Calculations on the reaction Si-O + H2 → Si-H + H-O of one molecule with one Si-O bond in low-density amorphous SiO2 (single site chosen for a low-energy product: bond length 1.64 Å, Si under attack with 4 O neighbors, departing O with 2 Si neighbors and a bond angle of 134°) with rev-vdW-DF2 on r2SCAN+rVV10 geometries (remark: not checked against measurements; the glass is a bond-switching model) yield an energy of the molecule beside the bond before it reacts (relative to the free gas and the empty glass) of -0.09 eV.
Calculations on the reaction Si-Si + H2 → Si-H + H-Si of one molecule with one Si-Si bond in Si52N56H16 model of Si-rich a-SiN:H with 13% hydrogen content (local environment of one typical 2.43 Å bond: 1 H, 2 N and 1 Si around the attacked Si, 3 N and 1 Si around the departing Si, with angles of 91°, 98° and 145° to the bond at the latter) with PBE0-D3(BJ) on r2SCAN+rVV10 geometries (remark: not checked against measurements; the glass is a bond-switching model) yield an energy of the molecule beside the bond before it reacts (relative to the free gas and the empty glass) of -0.13 eV.
With r2SCAN on r2SCAN+rVV10 geometries, we obtain for the reaction Si-Si + H2 → Si-H + H-Si of one molecule with one Si-Si bond in a-SiO_x with x = 1.5 (simulation cell: Si44O66) (chosen typical bond 2.34 Å, attacked Si 2×O + 2×Si, leaving Si 4×Si at 96°, 97°, 104° to the bond) (remark: not checked against measurements; the glass is a bond-switching model) an energy of the molecule beside the bond before it reacts (relative to the free gas and the empty glass) of 0.44 eV.
Calculations on the reaction Ta-N + NH3 → Ta-NH2 + H-N of one molecule with one Ta-N bond in non-crystalline Ta3N5 (breaking one 2.2 Å bond picked so that both TS and product lie low in energy, where the target Ta has 6 bonds to N and the outgoing N has 3 to Ta, the breaking one meeting the others at 94° and 172°) with rev-vdW-DF2 on r2SCAN+rVV10 geometries (remark: not checked against measurements; a learned potential made the glass; other bonds change too; the search is unsure in glasses with a metal) yield an energy of the molecule beside the bond before it reacts (relative to the free gas and the empty glass) of 0.73 eV.
Calculations on the reaction B-O + HBr → B-Br + H-O of one molecule with one B-O bond in BPSG with an atomic ratio B:P:Si = 3:2:14 (modeled as Si28B6P4O75) (one 1.35 Å bond screened for low product energy, nearest neighbours 3 O for the attacked B and 1 B plus 1 Si for the leaving O, whose bond angle is 134°) with PBE0-D3(BJ) on r2SCAN+rVV10 geometries (remark: not checked against measurements; the glass is a bond-switching model) yield an energy of the molecule beside the bond before it reacts (relative to the free gas and the empty glass) of 0.15 eV.
Calculations on the reaction Na-O + NH3 → Na-NH2 + H-O of one molecule with one Na-O bond in non-crystalline Na2Si2O5 (at one typical 2.28 Å bond of the attacked NaO5 unit, leaving-group O attached to 1 Si and 3 Na, its other bonds at 86°, 99° and 134° to this one) with r2SCAN on r2SCAN+rVV10 geometries (remark: not checked against measurements; a learned potential made the glass; other bonds change too; the search is unsure in glasses with a metal; includes a lasting rearrangement of the glass) yield an energy of the molecule beside the bond before it reacts (relative to the free gas and the empty glass) of 0.31 eV.
With PBE0-D3(BJ) on r2SCAN+rVV10 geometries, we obtain for the reaction Si-O + CH3OH → Si-OCH3 + H-O of one molecule with one Si-O bond in organosilicate glass (SiCOH) with one methyl group to three Si (modelled as Si30C10O55H30) (at one 1.62 Å bond picked for a low transition state, with the attacked Si bonded to 4 O, and the leaving O to 2 Si at an angle of 122° to the bond) (remark: not checked against measurements; the glass is a bond-switching model) an energy of the molecule beside the bond before it reacts (relative to the free gas and the empty glass) of -0.58 eV.
Calculations on the reaction Ge-O + HBr → Ge-Br + H-O of one molecule with one Ge-O bond in non-crystalline GeO2 (one site chosen for a low-lying TS, d(Ge–O) = 1.75 Å, ∠Ge–O–Ge = 127°, 4 O on the attacked Ge, 2 Ge on the leaving O) with PBE0-D3(BJ) on r2SCAN+rVV10 geometries (remark: not checked against measurements; a learned potential made the glass) yield an energy of the molecule beside the bond before it reacts (relative to the free gas and the empty glass) of -0.51 eV.
With r2SCAN on r2SCAN+rVV10 geometries, we obtain for the reaction Si-H + H2S → Si-SH + H2 of one molecule with one Si-H bond in hydrogenated amorphous silicon, with 10% H (modelled as H12Si108) (at one 1.5 Å bond picked as typical, with the attacked Si bonded to 1 H and 3 Si, and the leaving H to 1 Si) (remark: not checked against measurements; a learned potential made the glass; other bonds change too; some cells of the glass have a lower form) an energy of the molecule beside the bond before it reacts (relative to the free gas and the empty glass) of 0.02 eV.
Calculations on the reaction In-O + NH3 → In-NH2 + H-O of one molecule with one In-O bond in non-crystalline InGaZnO4 (one reaction site selected for a low transition state, bond length 2.12 Å, 6 O on the attacked In, 1 Zn and 2 In on the leaving O, angles to that bond at O of 116° and 138°) with r2SCAN+rVV10 (remark: not checked against measurements; a learned potential made the glass; other bonds change too; the search is unsure in glasses with a metal) yield an energy of the molecule beside the bond before it reacts (relative to the free gas and the empty glass) of 0.26 eV.
Calculations on the reaction Si-O + H2 → Si-H + H-O of one molecule with one Si-O bond in a-SiO_x with x = 1.75 (simulation cell: Si40O70) (a 1.63 Å bond chosen as representative, in a 144° Si–O–Si bridge, with 3 O and 1 Si on the attacked Si and 2 Si on the leaving O) with PBE0-D3(BJ) on r2SCAN+rVV10 geometries (remark: not checked against measurements; the glass is a bond-switching model) yield an energy of the molecule beside the bond before it reacts (relative to the free gas and the empty glass) of -0.16 eV.
With PBE0-D3(BJ) on r2SCAN+rVV10 geometries, we obtain for the reaction Si-O + HCl → Si-Cl + H-O of one molecule with one Si-O bond in borosilicate glass (BSG) with 4 B atoms per 15 Si atoms (Si30B8O72 cell) (at a typical Si–O–Si linkage of 130°, breaking bond 1.62 Å, target Si bonded to 4 O, leaving O to 2 Si) (remark: not checked against measurements; the glass is a bond-switching model) an energy of the molecule beside the bond before it reacts (relative to the free gas and the empty glass) of 0.67 eV.